Calculated properties

At the LAK on r²SCAN geometries level, a Zn atom (neighbours O at 2.02, 2.04, 2.10 and 2.11 Å; H at 1.76 Å; nearest metal Zn at 2.77 Å; 1.76 Å from the defect) at interstitial H (charge -1; as H on metal; nearest metals Zn at 1.8 Å, In at 2.0 Å, Zn at 2.1 Å, Ga at 3.1 Å and Ga at 3.4 Å) in a-InGaZnO₄ (cooling rate 3 K/ps) (remark: such values missed their lab check; a learned potential made the glass; usually not the lowest form at this charge; includes a lasting rearrangement of the glass) shows a quadrupole coupling C_Q of ⁶⁷Zn of 21.6 MHz and a field-gradient asymmetry η of 0.18.